Simulation summary

We ran HSE on Hg₅S₂Se₂Te (Imm2) and found that its calculated band gap is 0.00 eV.

We ran GGA-PBEsol on SrIrRhO₆ (P312) and found that its density of states within about 0.2 eV of the Fermi energy is 0.773 states/eV per atom, its spin polarisation near the Fermi level is 22.76 %, its G_H is 37.02 GPa, its Hill Young's modulus E_H is 98.41 GPa, its elastic stiffness coefficient c11 is 210.6 GPa and its elastic stiffness coefficient c12 is 129.3 GPa.

When Cs2InGaSe4 (C2) is calculated with DFT-LDA, the compression modulus is 17 GPa.

When Hf₄Pt₃NiGe₄ (R3m) is calculated with GGA-PBEsol, the atomic volume is 18.3 Å³ per atom.

When TiSiTaC₃ (Imm2) is calculated with GGA-PBEsol, the crystallographic density D_x is 8.250 g/cm^3, the average nearest-neighbor distance ⟨d_NN⟩ is 2.074 Å, the cell parameter a is 2.997 Å, the cell parameter along the b axis is 4.359 Å, the c is 9.028 Å and the ⟨d_NN⟩ (Si site, 6-fold coordination) is 2.082 Å.

When TiWSi₄ (F222) is calculated with HSE, the atomic volume is 13.6 Å³ per atom.

We ran DFT-LDA on NiAs-type ScTe (P6₃/mmc) (biaxially strained by -2% in the (112̄0) plane) (remark: without LO-TO splitting) and found that its highest optical phonon frequency at Γ is 248 cm^-1.

When BeHF (I2₁2₁2₁) is calculated with rev-vdW-DF2, the calculated band gap is 6.30 eV.

When CsCaP (P4/nmm) (biaxially strained by -0.5% in the (001) plane) is calculated with r²SCAN+D4, the E_strained − E_unstrained is 0.257 meV atom⁻¹ and the mean in-plane stress σ_∥ (positive = tensile) is -0.239 GPa.

We ran HSE on ordered Rb₁.₂₅K₀.₇₅S (Pm) and found that its calculated band gap is 3.09 eV.

When Ba2AuSb (Fm-3m) is calculated with GGA-PBEsol, the compression modulus is 37 GPa.

When ordered PbS₀.₇₅Se₀.₂₅ (R3m) is calculated with HSE (remark: doubtful: the cells may differ in a second way, such as a distortion that only some of them made, so their differences needn't come from the stated change), the calculated smallest direct gap is 2.464 eV.

We ran GGA-PBEsol on Ga₄AlP₄As (Imm2) and found that its static dielectric constant ε_0 is 12.7.

We ran RS-DDH on Ba₂ZnO₂Br₂ (C2/m) and found that its calculated band gap is 6.21 eV.

When Rb₂TeCl₄I₂ (I4/mmm) (at a pressure of 4.5 GPa) is calculated with r²SCAN+D3(BJ)-ATM, the static dielectric constant ε_0 is 9.0.

We ran PET-MAD-S 1.6 (machine-learned potential) on Y₂CS (P6₃/mmc) and found that its G_H is 73.45 GPa, its Hill Young's modulus E_H is 177.0 GPa, its elastic stiffness coefficient c11 is 192.9 GPa, its elastic stiffness coefficient c12 is 46.02 GPa, its elastic stiffness coefficient c13 is 50.58 GPa and its elastic stiffness coefficient c33 is 221.3 GPa.

When GeSb2Se4 (R-3m) is calculated with rVV10, the elastic stiffness coefficient c44 is 27.39 GPa and the polycrystalline Poisson's ratio ν (Hill average) is 0.243.

When Mg3WN3 (Cmcm) is calculated with HSE, the atomic volume is 11.4 Å³ per atom.

We ran revTPSS on GaNbO4 (P21212) and found that its conduction-band effective mass is 1.02 m₀.

We ran PET-OMat-S (machine-learned potential) on YRuCu (Imma) and found that its compression modulus is 123 GPa.

When LiGeP (P3m1) is calculated with PET-OMat-S+D3(BJ) (machine-learned potential), the compression modulus is 44 GPa.

When Hf2SnPtS8 (P3m1) is calculated with r²SCAN0, the calculated band gap is 2.40 eV.

When GaAs (P6₃/mmc) is calculated with r²SCAN, the compression modulus is 80 GPa. Measurements on GaAs (F-43m) find a bulk modulus of 75.2 GPa (300 K).

When AlZr₄InC₂ (P6̄m2) is calculated with HSE, the density of states within about 0.2 eV of the Fermi energy is 0.235 states/eV per atom.